PBEsol predicts that Pd3Tl2Te2 (space group R-3m) has an αK_T (PBEsol, 300 K) of 3.53 MPa/K. PBEsol predicts that Sm2SbN (space group P4/nmm) has an αK_T (PBEsol, 300 K) of 2.08 MPa/K. PBEsol gives ScNi4H4 (space group I4/m) an αK_T (PBEsol, 300 K) of 7.18 MPa/K. PBEsol predicts that LaTcSi3 (space group I4mm) has an αK_T (PBEsol, 300 K) of 2.85 MPa/K. PBEsol gives D023 hafnium trialuminide an αK_T (PBEsol, 300 K) of 3.51 MPa/K. PBEsol gives LaTcPO (space group P4/nmm) an αK_T (PBEsol, 300 K) of 1.97 MPa/K. PBEsol gives PmRu2P2 (space group I4/mmm) an αK_T (PBEsol, 300 K) of 4.22 MPa/K and an absolute value of the average CLTE at 300 K, calculated with PBEsol of 9.3 ppm/°C. PBEsol gives Li4Ni3Zn3 (space group R3m) an αK_T (PBEsol, 300 K) of 4.74 MPa/K. PBEsol gives MgHfN2 (space group R-3m) an αK_T (PBEsol, 300 K) of 5.05 MPa/K. PBEsol gives TaSb (space group P-6m2) an αK_T (PBEsol, 300 K) of 2.71 MPa/K and an absolute value of the average CLTE at 300 K, calculated with PBEsol of 6.7 ppm/°C. PBEsol predicts that La2Al2I (space group P6_3/mmc) has an αK_T (PBEsol, 300 K) of 2.05 MPa/K and an adiabatic dT/dP at T = 300 K (DFT-PBEsol) of 8.3 K/GPa. PBEsol predicts that hexagonal zirconium monoxide (space group P-62m) has an αK_T (PBEsol, 300 K) of 4.06 MPa/K and an absolute value of the average CLTE at 300 K, calculated with PBEsol of 6.5 ppm/°C.